bare W(110) versus amorphous Si3N4 with 4.3 NH2 and 4.3 NH per nm², initial uptake of trichloro(cyclopentadienyl)hafnium with no inhibitor, precursor at 10 Pa | transition-state theory on optB88-vdW//r2SCAN+rVV10 (no better than guessing on published processes) (remark: r2SCAN+rVV10 missed its lab check on sticking probabilities; first steps on ideal surfaces, not a film's selectivity; one patch of a glass that a learned potential made; the slab has a lower form; this approach missed its lab check on selectivity; uptake on W(110) may be too high) | log10 of the uptake rate on W(110) over that on Si3N4 (150 °C): 0.4 | log10 of the uptake rate on W(110) over that on Si3N4 (250 °C): 1.5 | log10 of the uptake rate on W(110) over that on Si3N4 (350 °C): 2.4